Simulation summary

* c-[CH(O)CHCHCH₂CHCH]* + O* → c-[CH(O)CHCHCHCHCH]* + OH* on Rh(100): rev-vdW-DF2 (remark: this method missed its lab check) E_act vs. separately adsorbed reactants 1.00 eV
* amorphous Si₃N₄ with 4.3 NH₂/nm² and 4.3 NH/nm², gain peak (mostly the antisymmetric N-H stretch of hydrogen-bonded NH2 bonded to Si) in the infrared difference spectrum (after less before, reacting groups only, field normal to the surface, 20 cm-1 line width) of the step N-H* + HfCl4 → N-HfCl3* + HCl, in-plane cell area of 1.2 nm²: r2SCAN+rVV10 (remark: such values missed their lab check in r2SCAN+rVV10; one small patch, and a learned potential made the glass; the product may have lower forms) harmonic wavenumber 3622 cm-1
* fluorinated α-Al₂O₃ (0001) surface with an F coverage of 10.2 nm⁻², ligand transfer F* + HCl → Cl* + HF, which hands Cl to a top Al atom (originally bonded to 2 O and 2 F), surface area of 1.37 nm² per cell: ωB97M-V//r2SCAN+rVV10 (remark: r2SCAN+rVV10 missed its lab check on barriers; a more strongly bound state lies off this path; no saddle was found; the starting site has a lower form) overall barrier including desorption (largest rise from any state to a later one) 0.54 eV
* HfSiO4 [I41/amd], Pd on Hf's site: HSE06 (remark: this charge state isn't settled) nearest-neighbor Pd-O distance (charge state +2) 1.90 Å, palladium displacement from the lattice site in the +2 charge state 0.45 Å, nearest-neighbor Pd-O distance (charge state 0) 1.94 Å, palladium displacement from the lattice site in the 0 charge state 0.46 Å, nearest-neighbor Pd-O distance (charge state -1) 2.01 Å, palladium displacement from the lattice site in the -1 charge state 0.37 Å
* α-cristobalite SiO2(101) with 4.9 NH2 per nm², adsorbed product of the step N-H* + AlCl3 → N-AlCl2* + HCl, coverage 0.61 per nm²: r2SCAN on r2SCAN+rVV10 geometries (remark: one of several forms of this termination; the surface is metastable, as it has a lower form; the product may have lower forms) change in vacuum level on adsorption (after minus before) 1.10 eV
* amorphous InGaZnO₄ surface carrying 6.9 × 10¹⁴ OH/cm², band of the rock of CH3 bonded to C (mixed with the C-C stretch of CH3 bonded to C; the highest in wavenumber of 3 such; one mode per cell) at the reacting site before the step O-SiH2(NHtBu)* + H2O → O-SiH2(OH)* + tBuNH2 (earlier: SiH2(NHtBu)2 binds at O-H and loses NHtBu as tBuNH2), in-plane cell area of 1.2 nm²: PBEsol (remark: such values missed their lab check in r2SCAN+rVV10; one small patch, and a learned potential made the glass) harmonic wavenumber 1181 cm-1
* reactant complex of the gas-phase ligand exchange Ni(EtCp)2 + Al(CH3)3 → Ni(EtCp)(CH3) + Al(EtCp)(CH3)2, S = 1: PBE0-D3(BJ)//ωB97X-D3(BJ) (remark: not checked against measurements) enthalpy at 298 K with respect to the infinitely separated reactants -45.1 kJ/mol
* CdTe (cadmium telluride), Va_Te-In_Cd associate, charge -1, atom: In with 3 Te at 3.10 to 3.16 Å and 2 Cd at 3.66 Å, part of the defect: PBEsol ΔSCF on r2SCAN geometries (remark: such values missed their lab check, which had only other elements) In 3d core-level shift with respect to In_Cd in the +1 charge state -1.34 eV
* MoO₂Cl₂ adsorbed on Mo(321) with a precoverage of 7.2 CO nm⁻², in-plane cell area 1.11 nm²: rev-vdW-DF2 (remark: the layer rearranges into a higher form than its reference, and a lower one may exist; it may split as it lands) shortest Mo(adsorbate)–Mo(surface) bond length 2.60 Å, minimum bond length from adsorbed-species chlorine to surface molybdenum 2.51 Å, minimum bond length from adsorbed-species oxygen to surface molybdenum 2.00 Å, longest Mo-Cl bond length in the adsorbate 2.50 Å, longest Mo-O bond length in the adsorbate 2.06 Å
* polar orthorhombic HfO₂ [Pca2₁], Ti_Hf defect, spin-1/2 center with charge -1 and roughly C1 symmetry: PBEsol on HSE06 geometries (remark: the electron may be partly the host's own) summed spin population Σρ(Hf) 0.05 electrons, summed spin population Σρ(O) 0.10 electrons, summed spin population Σρ(Ti) 0.85 electrons
* adsorbed O atom on the Si-terminated Mo₃Si(110) surface precovered with 11.1 C atoms/nm², in-plane cell area 1.35 nm²: optB88-vdW//rev-vdW-DF2 (remark: the same calculation in rev-vdW-DF2 missed its lab check on clean surfaces; the surface itself rearranges; the layer rearranges into a lower form than its reference; may include a further rebuilding of the surface) formation energy ΔEf with respect to gaseous H₂O and H₂ -1.00 eV, change in E_ads with respect to the pristine surface (positive = less strongly bound) -0.24 eV
* H₂ adsorbed on the CH₃-precovered (8.9 nm⁻²), Al/Rh-terminated RhAl(110) surface, in-plane cell area 1.01 nm²: rev-vdW-DF2 (remark: this method missed its lab check on clean surfaces) adsorption energy E_ads (negative = bound) -0.06 eV
* bare wurtzite ZnO(10-10), surface Zn atom (bonded to 3 O, and to O of the adsorbate; level with the adsorbate-free surface's top heavy atom) beside intact adsorbed EtOH, coverage 0.75 per nm²: r2SCAN ΔSCF on r2SCAN+rVV10 geometries Zn 2p3/2 core-level shift with respect to the substrate line 0.20 eV, Zn 2p3/2 XPS shift due to initial-state effects, measured from the substrate's own peak 0.00 eV, final-state contribution to the Zn 2p3/2 core-level shift relative to the substrate peak 0.20 eV
* amorphous In-Ga oxide (In:Ga = 3:1), In atom (bonded to 6 O; 2.76 Å from the defect) at an O vacancy (charge +2; the missing O was bonded to 4 In; nearest metals In at 2.5 Å, In at 2.6 Å, In at 2.7 Å, In at 2.8 Å and Ga at 2.9 Å): LAK on r2SCAN geometries (remark: such values missed their lab check, which had only other elements; a learned potential made the glass; the sign means little, as η is near 1) ¹¹⁵In NQCC (C_Q) 267 MHz
* AlN (aluminum nitride), S_N-B_Al associate, charge -1, atom: B with 3 N at 1.68 to 1.69 Å and 2 Al at 2.19 to 2.20 Å, part of the defect: r2SCAN ΔSCF (remark: such values missed their lab check, which had only other elements) B 1s core-level shift with respect to B_Al in the 0 charge state -3.20 eV, B 1s initial-state CLS vs. B_Al (q = 0) -2.73 eV, core-hole screening contribution to the B 1s binding-energy shift with respect to substitutional B_Al with charge 0 -0.47 eV
* cyclic adsorbate cyclo[C(CH₂CH₃)CH₂CH₂CHCH] on an Ir(100) slab: rev-vdW-DF2 (remark: this method missed its lab check) formation energy ΔEf with respect to gaseous CH₄ and H₂ 4.19 eV